Formula & Space group & Case & Functional & Remark & Result \\
\hline
Ir(111) surface with a 1/4 ML (2×2) oxygen overlayer in fcc hollow sites & - & Br atom (bonded to Ir of the surface; one of 2 alike) of reacted Br2 (split into 2 × Br (on Ir)), θ = 0.98 nm⁻² & RPBE ΔSCF on r2SCAN+rVV10 geometries & other products may be lower & Br 3d5/2 core-level binding energy relative to E$_{F}$ (calibrated against one experimental peak) 67.50 eV \\
Cl occupying the oxygen site in a-InGaZnO$_{4}$ & - & on the O site with neighbors In (2.06 Å), Zn (2.16 Å), In (2.21 Å) and In (2.24 Å) in the pristine host & HISS & a learned potential made the glass; not checked against measurements; one site in one model; includes a lasting rearrangement of the glass & O vacancy filling energy relative to ½Cl$_{2}$ (q = 0 empty, q = +1 filled, E$_{F}$ at the CBM, negative if exothermic) -1.30 eV; O vacancy filling energy relative to ½Cl$_{2}$ (q = +2 empty, q = +1 filled, E$_{F}$ at the CBM, negative if exothermic) -3.06 eV \\
clean Mo(110) surface after uptake of 1.2 Br atoms/nm² & - & reaction 1/2 Br2(g) → Br(surface), cell area 0.84 nm² & RPBE//r2SCAN+rVV10 & r2SCAN+rVV10 missed its lab check & mean differential reaction energy over the range from zero to this coverage -2.33 eV \\
N/NbSi$_{2}$(10$\bar{1}$2) adlayer system with atomic N on the Si termination & - & A = 1.53 nm² & rev-vdW-DF2 & the surface itself rearranges; lies above a mixture of thinner and denser layers in rev-vdW-DF2 & Φ at 7.8 adsorbates per nm² 4.89 eV; mean Bader charge per adsorbate at 7.8 per nm² -1.90 e; Φ at 9.8 adsorbates per nm² 4.85 eV; mean Bader charge per adsorbate at 9.8 per nm² -1.90 e \\
polar o-HfO$_{2}$ co-doped on the cation sublattice with Sc (12.5%) and Nb (12.5%) & - & stress-free, one Hf$_{24}$Sc$_{4}$Nb$_{4}$O$_{64}$ SQS, homogeneous ferroelectric reversal, oxygen shifting across the cation planes via the Pbcm phase & DFT-PBEsol & not checked against measurements & energy barrier for polarization reversal 147.7 meV per formula unit; E$_{reversed}$ − E$_{initial}$ (dopants fixed in place) 1.3 meV per formula unit; ferroelectric polarization P$_{s}$ along c, half of the total reversal 2P_s 67.5 μC/cm² \\
TiO$_{2}$ in the rutile structure with Ti partially replaced by Mg and W (1 and 1, respectively, in 8 formula units) & - & energetically most favorable arrangement found, stress-free (P1), referred to the ideal rutile cell with a ≤ b & PBEsol on r2SCAN+rVV10 geometries & this method missed its lab check & clamped-ion permittivity ε$_{∞}$,a 6.59; ion-clamped dielectric constant along b 6.60; ε$_{∞}$ (E ∥ c) 7.18 \\
Hf(NEtMe)4 adsorbed on amorphous Al2O3 with 7.2 OH per nm² & - & molecular adsorption, coverage 0.45 nm⁻² & HSE06-D3//r2SCAN+rVV10 & not checked against measurements; one small patch, and a learned potential made the glass; the surface is metastable, as it has a lower form; at best metastable, as a reacted form is lower in r2SCAN+rVV10 & binding energy to the surface (negative if bound) -1.91 eV \\
N_Se defect in a free-standing InSe monolayer & - & - & DFT-HSE06 & a lower bound, as the guest's own compounds aren't counted; not checked against measurements & defect formation energy in the neutral charge state, In-rich limit, N$_{2}$ gas as the N reservoir 2.00 eV; defect formation energy in the neutral charge state, Se-rich limit, N$_{2}$ gas as the N reservoir 3.29 eV \\
gas-phase reaction SnH3(CF3) → SnH3 + CF3 & - & - & a collision-limit estimate on CCSD(T)//PBE0-D3(BJ) & not checked against measurements & upper-bound log10 k(p→∞) at 200 °C, with k in s⁻¹ -12.3; upper-bound log10 k(p→∞) at 300 °C, with k in s⁻¹ -7.0; upper-bound log10 k(p→∞) at 400 °C, with k in s⁻¹ -3.3 \\
electron-induced dipolar dissociation of gaseous TeO$_{2}$ into O⁻ and TeO⁺ & - & - & r2SCAN-D4//ωB97X-D3(BJ) & not checked against measurements & thermochemical threshold at 0 K 11.73 eV \\
4H-SiC (P63mc) with B on 6.25% of the C sites (3.0×10²¹ cm⁻³) & - & periodic array of neutral dopants, site beside 4 Si (quasi-cubic), at the undoped r2SCAN lattice, site symmetry 3m, no spin-orbit coupling & HSE06 on r2SCAN geometries & not checked against measurements; another form is close in energy, and other methods may prefer it; its carriers are neither clearly free nor bound & doping-induced shift of the lowest level of the split conduction band edge (minority spin) 0.020 eV; spectral weight w of the lowest-lying sublevel of the minority-spin conduction-band edge 54 %; ΔE$_{CBM}$ (doped − undoped, 2nd-lowest sublevel, minority spin) 0.298 eV; minority-spin spectral weight of the second-lowest level of the split conduction band edge 13 %; shift on doping of the third-lowest level into which the conduction band edge splits (minority spin) 0.343 eV; spectral weight of the third-lowest level into which the conduction band edge splits (minority spin) 29 % \\
2H-MoTe$_{2}$ & No. 194 & $\mathrm{H_{Te}}$ defect & DD-RSH-CAM & - & d$_{min}$(H–Mo), q = +1 2.08 Å; off-center displacement of H (charge state +1) 0.94 Å; d$_{min}$(H–Mo), q = 0 1.89 Å; off-center displacement of H (charge state 0) 1.08 Å; d$_{min}$(H–Mo), q = -1 1.94 Å; off-center displacement of H (charge state -1) 1.07 Å \\
OH-terminated amorphous SiO$_{2}$ (4.1 OH nm⁻²) & - & inhibitor layer of pyrrole (bound by pyrrole + OH* → C4H4N* + H2O), supercell area of 1.45 nm² & r2SCAN+rVV10 & this method missed its lab check on layers' densities and losses; one patch of a glass that a learned potential made; the slab has a lower form; this layer may not form & ΔE$_{rxn}$ per added molecule, 0 → 0.7 nm⁻² 0.33 eV; ΔE$_{rxn}$ per added molecule, 0.7 → 1.4 nm⁻² 0.42 eV; ΔE$_{rxn}$ per added molecule, 1.4 → 2.1 nm⁻² 0.61 eV \\
the gas-phase ion-pair formation e⁻ + C7F8 → C6F5⁻ + CF3⁺ + e⁻ & - & parent molecule: octafluorotoluene & B2GP-PLYP-D3(BJ)//ωB97X-D3(BJ) & not checked against measurements & thermochemical threshold at 0 K 10.44 eV \\
YAG (Al$_{5}$O$_{12}$Y$_{3}$) & No. 230 & $\mathrm{C_{i}}$ defect & DD-RSH-CAM & - & d$_{min}$(C–O), q = +4 1.24 Å; d$_{min}$(C–O), q = +2 1.29 Å; d$_{min}$(C–O), q = +1 1.33 Å; d$_{min}$(C–O), q = 0 1.28 Å; d$_{min}$(C–O), q = -1 1.38 Å; d$_{min}$(C–O), q = -2 1.50 Å \\
amorphous InGaZnO_x (In/Ga/Zn molar ratio 3/1/2) & - & O atom (bonded to 1 In, 1 Ga and 2 Zn; 3.60 Å from the defect) at an O vacancy (charge 0; the missing O was bonded to 1 In, 2 Ga and 1 Zn; nearest metals In at 1.7 Å, Ga at 2.0 Å, Zn at 2.1 Å, Ga at 2.2 Å and In at 3.7 Å) & DFT-r2SCAN & not checked against measurements; a learned potential made the glass; it may ionize in a larger cell; with the core hole its sign may differ & ΔE$_{B}$(O 1s, initial state) with respect to the pristine-film O average -0.31 eV; O 1s BE shift (initial state only, same atom, defective minus pristine) -0.20 eV \\
amorphous InGaZnO_x (In/Ga/Zn molar ratio 1/1/4) & - & O atom (bonded to 1 In, 1 Ga and 2 Zn; 3.76 Å from the defect) at an O vacancy (charge +2; the missing O was bonded to 1 Ga and 3 Zn; nearest metals Zn at 2.2 Å, Zn at 2.4 Å, Ga at 2.4 Å, Zn at 2.6 Å and Ga at 3.1 Å) & LAK on r2SCAN geometries & such values missed their lab check; a learned potential made the glass & nuclear quadrupole coupling constant C_Q of ¹⁷O -2.27 MHz \\
Se-substitutional Pd in freestanding ML 2H-MoSe$_{2}$ & - & - & r2SCAN+rVV10 & a lower bound, as the guest's own compounds aren't counted; not checked against measurements & energy of formation when neutral, molybdenum-rich, taking palladium from its fcc crystal 1.67 eV; energy of formation when neutral, selenium-rich, taking palladium from its fcc crystal 2.69 eV \\
GaN(0001) surface with hydrogen adatoms & - & reaction InCH3(g) + H* → InH(CH3)* (insertion in a surface bond) at a surface Ga atom, fractional H surface coverage 0.75, slab supercell with 1.05 nm² surface area per side & HSE06-D3(BJ)//r2SCAN+rVV10 & not checked against measurements; other bonds change too & reverse reaction barrier 1.62 eV \\
amorphous In-Ga-Zn oxide (In:Ga:Zn = 2:2:1) & - & In atom (bonded to 5 O at 2.10 to 2.26 Å), defect-free, quenched sample 8 & r2SCAN with semicore states & such values missed their lab check, which had only other elements; a learned potential made the glass & ¹¹⁵In C_Q 219 MHz \\
reaction Ru(acac)3* + H* → Ru(acac)2* + Hacac* on Ru(0001) precovered with 7.5 H per nm² & - & 1.59 nm² cell, Hacac: acetylacetone (enol), acac: acetylacetonate & optB88-vdW//rev-vdW-DF2 & the same calculation in rev-vdW-DF2 missed its lab check on clean surfaces' barriers; the barrier may be too low, as DFT didn't follow the whole path; DFT didn't follow the whole path & E$_{TS}$ − E$_{IS}$, with the reactants adsorbed separately as the initial state 1.36 eV \\
amorphous Si2N2O & - & one H2O molecule & r2SCAN+rVV10 & not checked against measurements; a learned potential made the glass; for the intact gas, which may also react with the glass & solution energy E$_{sol}$ at the lowest-energy site (gas-phase reference, negative = bound, median over 5 simulation cells) -0.70 eV; median of the minimum-energy-site solution energies of 5 cells (ZPVE included, free gas as reference, negative means bound) -0.58 eV \\
BC* dissociation into B* and C* on the Al-terminated Al$_{3}$Ti(110) surface & - & - & harmonic transition-state theory on RPBE//rev-vdW-DF2 & the surface itself rearranges; the saddle has no imaginary mode on a rigid slab & log10 of the site-normalized backward rate constant in s⁻¹ at unit coverages, 300 °C 9.7 \\
O-O dimer formed by self-trapped holes (peroxide, defect charge +2) in an amorphous oxide with cation ratio In:Ga:Zn = 1:2:1 & - & residing within a few Å of oxygen at the upper edge of the valence band, initially bound to gallium at 1.88 Å and to zinc at 1.95, 2.00 and 2.08 Å & DD-PBE0 & a learned potential made the glass; not checked against measurements, and a related check on crystals missed; one site in one model & (2+/0) defect level below the bottom of the conduction band 2.11 eV; (2+/0) defect level above the top of the valence band 1.63 eV \\